First-principles data

When the aqueous cleavage of the Ge-Si bond of GeH2-Si on an edge of a ten-atom cage cut from silicon and capped with H, as on a (100) face, with Si elsewhere (a cluster model of SiGe) by water (competing direct path, no adduct formed, not the lowest path found, 3 extra explicit waters, pure water) is calculated with ωB97M-V/SMD//B3LYP-D4 (remark: this method missed its lab check; ωB97M-V's barriers for Ge and SiGe are far above those from measured etch rates), the Gibbs free energy barrier at 25 °C (largest rise from the reactants or any preceding minimum) is 176.2 kJ/mol.